Calculated properties

amorphous Al2O3 with 7.2 OH per nm², reaction O-H* + WCl5 → O-WCl4* + HCl at a full inhibitor layer of acetylacetone (enol) (bound by Hacac + OH* → C5H7O2* + H2O; 3.6 per nm²), 1.11 nm² cell by optB88-vdW//r²SCAN+rVV10 (remark: not checked against measurements; a surface atom is drawn up, over an unknown barrier; an unconfirmed saddle; one patch of a glass that a learned potential made; the slab has a lower form) -> transition-state level, with the zero of energy at the separated reactants 0.75 eV, activation energy from the adsorbed state 1.65 eV, shift of the transition-state energy by the inhibitor, inhibited less uninhibited surface, each at its best site 2.15 eV